DFT results

DFT-r2SCAN run on In2O3 (space group Pbcn), -3% biaxial strain in the (010) plane finished: energy relative to the unstrained structure = 22.27 meV/atom, mean in-plane stress (negative in compression) = -9.998 GPa
DFT-r2SCAN run on iron monosilicide (space group Pm-3m), +1% biaxial strain in the (110) plane finished: energy relative to the unstrained structure = 2.805 meV/atom, mean in-plane stress (negative in compression) = 4.311 GPa
HSEsol run on BC8 silicon, +0.5% biaxial strain in the (111) plane finished: energy relative to the unstrained structure = 0.537 meV/atom, mean in-plane stress (negative in compression) = 1.035 GPa
MACE-MPA-0 (machine-learned potential) run on NiSi2 (space group Fm-3m), +3.6% biaxial strain in the (111) plane finished: energy relative to the unstrained structure = 23.21 meV/atom, mean in-plane stress (negative in compression) = 7.413 GPa
DFT-PBEsol run on RbAlPH (space group P6₃mc), -3% biaxial strain in the (0001) plane finished: energy relative to the unstrained structure = 13.56 meV/atom, mean in-plane stress (negative in compression) = -3.499 GPa
r2SCAN+rVV10 run on Cs2SrPb2Se4 (space group C2/m), -0.5% biaxial strain in the (001) plane finished: energy relative to the unstrained structure = 0.249 meV/atom, mean in-plane stress (negative in compression) = -0.223 GPa
MACE-MPA-0 (machine-learned potential) run on CuAl2-type In₂Cu (space group I4/mcm), +4.5% shear strain between [001] and [100] finished: energy relative to the unstrained structure = 1.593 meV/atom, stress in shear = 0.565 GPa
SOGGA run on ScIn₂N₃ (space group P-3m1), -1% biaxial strain in the (0001) plane finished: energy relative to the unstrained structure = 3.434 meV/atom, mean in-plane stress (negative in compression) = -4.416 GPa
DFT (LDA) run on MgCdZn4Se2Te4 (space group C222), +3.6% shear strain between [100] and [010] finished: energy relative to the unstrained structure = 2.934 meV/atom, stress in shear = 0.980 GPa
PET-OMAD-S (machine-learned potential) run on CsAuCdSe₂ (space group Cmme), +1.5% biaxial strain in the (001) plane, other dimensions held finished: energy relative to the unstrained structure = 1.578 meV/atom, mean in-plane stress (negative in compression) = 0.540 GPa
BLYP run on Mg5SSe4 (space group I4/mmm), +1.5% biaxial strain in the (001) plane, other dimensions held finished: energy relative to the unstrained structure = 4.032 meV/atom, mean in-plane stress (negative in compression) = 1.887 GPa
rigid-ion Morse (force field) run on Mg₂ZnO₃ (space group I4/mmm), +2.4% uniaxial strain along [110], other dimensions held finished: energy relative to the unstrained structure = 4.515 meV/atom, uniaxial normal stress (compression negative) = 6.081 GPa
DFT-PBEsol run on CuAgZnGeS4 (space group I-4), +2.25% shear strain between [110] and [001] finished: energy relative to the unstrained structure = 1.178 meV/atom, stress in shear = 0.861 GPa
CHGNet 0.3.0 (machine-learned potential) run on AlBN₂ (space group Pmc2₁), -0.5% biaxial strain in the (001) plane finished: energy relative to the unstrained structure = 0.576 meV/atom, mean in-plane stress (negative in compression) = -2.229 GPa
DFT-r2SCAN run on Pt2SeS (space group Fmmm), -1.5% uniaxial strain along [100] finished: energy relative to the unstrained structure = 2.024 meV/atom, uniaxial normal stress (compression negative) = -2.143 GPa
HSEsol run on Ni₂AgCuIn₂ (space group P3m1), -2% biaxial strain in the (11-20) plane (remark: doubtful) finished: energy relative to the unstrained structure = 7.604 meV/atom